[DFT (r2SCAN)] Cd2Zn2PSeSBr [P2_1]: bulk modulus B0 = 51 GPa
[r2SCANh] Al4Ge3O12 [P2_12_12]: calculated lowest direct bandgap = 5.15 eV, D_calc = 4.69 g/cm^3, decomposition energy ΔEd (compound minus competing phases) = 48 meV/atom
[r2SCAN+U+rVV10] Na2Li3Fe5O10 [P2_1/m]: ΔEf = -1.85 eV/atom
[DFT (r2SCAN)] LaMg2TaO6 [Pc]: D_calc = 6.50 g/cm^3, E_coh = 6.44 eV/atom
[DFT (PBEsol)] Hf2Nb2C3As [P63/mmc]: shear elastic modulus = 148 GPa, Young's modulus = 369 GPa
[r2SCAN+rVV10] In2SeS [Pmn21], (010) surface (remark: perhaps lowered by a distortion): specific surface energy = 0.59 J m-2
[DFT (r2SCAN)] BeB2C2 [P-42_1m]: magnetization M = 0.00 μ_B/atom
[DFT (r2SCAN)] CuAu6Al2 [Fmmm]: average volume per atom = 16.1 Å^3/atom
[RPA, on RPBE's structures] LuScSb2 [P4/mmm], (001) facet, sites: 1: RPA adsorption energy of H = 0.89 eV, RPA adsorption energy of CO = -0.55 eV, RPA relative adsorption energy Ead(H) − Ead(CO) = 1.44 eV
[DFT (r2SCAN)] NaBa4Lu3H6O6 [P21/c]: ε∞ (r2SCAN) = 3.93
[r2SCAN, from the Fermi surface] TiTa3Ni12 [Fmm2]: mean plasma energy ħω_p = 3.38 eV
[r2SCAN+rVV10] AgReTe4 [P2_1/c], (100) facet: work function Φ = 4.81 eV
[DFT (r2SCAN)] Na8CdSb2O10 [P-1]: D_calc = 4.53 g/cm^3, decomposition energy ΔEd (compound minus competing phases) = 17 meV/atom, E_coh = 3.76 eV/atom
[DFT (r2SCAN)] BaPr2Lu2O7 [P2_1] (remark: 4f moments left out): magnetization M = 0.00 μ_B/atom
[r2SCAN+rVV10] CuGe3SbTe [P3m1]: average volume per atom = 25.4 Å^3/atom
[DFT (r2SCAN)] NaZr2PS2 [P-3m1]: average volume per atom = 19.5 Å^3/atom
[r2SCAN+rVV10] Cu2SnSeS2 [Cmc2_1]: average volume per atom = 20.7 Å^3/atom
[r2SCAN+U] KFeGe2SiO8 [P-1]: magnetization M = 0.00 μ_B/atom
[DFT (r2SCAN)] Sr3Ca2As3 [P6_3/mcm], (10-10) facet: specific surface energy = 0.69 J m-2
[DFT (r2SCAN)] Ti3Mo2GeC4 [P63/mmc], (10-12) surface: specific surface energy = 2.21 J m-2
[r2SCAN+rVV10] La3NTe [Cmcm]: bulk modulus B0 = 71 GPa
[r2SCAN+rVV10] RbNaLi6Si8O20 [P1]: calculated energy gap = 4.60 eV
[a learned potential, on slabs that it relaxed and DFT didn't] BaMgSiO4 (barium magnesium orthosilicate) [P2_13]: average surface energy of the equilibrium crystal shape from slabs relaxed with a machine-learned potential rather than DFT = 0.79 J m-2, area fraction of the dominant facet family in the Wulff shape (MLIP-relaxed slabs, no DFT relaxation) = 98 %, flatness of the Wulff construction from slabs optimized with a machine-learned interatomic potential and not with DFT = 1, Wulff shape elongation (MLIP-relaxed slabs, no DFT relaxation) = 1, equilibrium morphology sphericity (slabs optimised by ML potential, not by DFT) = 0.85
[DFT (r2SCAN)] Ga2Al7 [R-3m]: ΔEf = 0.02 eV/atom
[the study of doping limits (r2SCAN+rVV10, against HSE06's band edges)] β-germanium disulphide: n-type doping limit (E_CBM − EF) = 0.01 eV, EF − EV at the p-type doping limit = 0.22 eV, higher of the two doping limits, each measured into the gap from its band edge = 0.22 eV
[r2SCAN+U] AgVO4 [C2/c]: ΔEf = -1.32 eV/atom
[DFT (r2SCAN)] CuSi2P3 [Cc]: calculated lowest direct bandgap = 0.53 eV
[DFT (r2SCAN)] Sb2Si2O7 [P-1]: static εr = 8.5
[DFT (r2SCAN)] LiRuAlSi [F-43m]: shear elastic modulus = 40 GPa, Young's modulus = 110 GPa
[DFT (r2SCAN)] LaAc2GaN3 [P2_1], species: N2: reaction energy for N2 evolution = 2.94 eV per molecule, first-step weight loss due to N2 release = 1.0 %
[DFT (r2SCAN)] Li3Nb6O11 [P-3m1]: shear elastic modulus = 66 GPa, Young's modulus = 168 GPa
[DFT (r2SCAN)] KNa2Cu2AgP2 [P-3m1]: D_calc = 3.81 g/cm^3, decomposition energy ΔEd (compound minus competing phases) = 13 meV/atom, E_coh = 2.96 eV/atom